DFT results

Experiment gives V2O5 (Pmmn) a band gap of 2.1 eV. When α-V<sub>2</sub>O<sub>5</sub> is calculated with PBE+D3(BJ), the theoretical band gap is 1.79 eV.

We ran PBE on the (10-10) surface of CoCu3Sn4 in P-3m1 (7.0 Å film) and found that its theoretical band gap is 0.00 eV.

As measured, bulk InN (zincblende, F-43m) has a band gap of 0.61 eV (direct). When InN(110) surface in F-43m, No. 216 (slab thickness = 14.1 Å) is calculated with HSE06, the theoretical band gap is 0.91 eV.

When ordered Hf<sub>0.5</sub>Zr<sub>0.5</sub>O<sub>2</sub> in P2<sub>1</sub>/c, No. 14 is calculated with LAK, the theoretical band gap is 4.24 eV.

When antifluorite Na<sub>2</sub>Te(111) surface (slab thickness = 8.4 Å) is calculated with HSE06@PBE, the theoretical band gap is 2.92 eV.

We ran r²SCAN on YScN<sub>2</sub>(010) surface in C2/m, No. 12 (slab thickness = 8.3 Å) and found that its theoretical band gap is 0.59 eV.

In the lab, bulk CdTe (phase not stated) shows a band gap of 1.5 eV (rounded value). When the (10-10) surface of cinnabar CdTe in P3121 (17.0 Å film) is calculated with HSE06@PBE, the theoretical band gap is 1.28 eV.

When ordered K<sub>0.5</sub>Li<sub>0.5</sub>NbO<sub>3</sub> in R3, No. 146 is calculated with PBEsol, the theoretical band gap is 2.69 eV.